Simulation summary

According to r2SCAN meta-GGA, a (1 0 0) slab of Sr<sub>3</sub>PdCu [P2<sub>1</sub>/m] (14.1 Å film) has a work function of 3.05 eV.